Computed values

AlB2-type ThAl<sub>2</sub> (0001) surface | r2SCAN+rVV10 | surface energy 1.88 J/m²
CaLa2PtGe2 [Pnma], (101) surface | r2SCAN | surface energy 0.68 J/m²
Ba<sub>2</sub>ZnBiN (100) surface [P2<sub>1</sub>/m] | r2SCAN+rVV10 | surface energy 0.66 J/m²
Sr<sub>2</sub>PdAs<sub>2</sub> (211) surface [Immm] | r2SCAN | surface energy 0.68 J/m²
Hf<sub>3</sub>Cu<sub>3</sub>Sn<sub>3</sub>Sb (11-20) surface [R3c] | r2SCAN | surface energy 1.11 J/m²
Nb2CN [R-3m], (10-14) surface | PBE | surface energy 1.39 J/m²
CeN [Fm-3m], (100) surface | PBE | surface energy 0.94 J/m²
titanium monoboride (001) surface [Pnma] | r2SCAN | surface energy 3.05 J/m²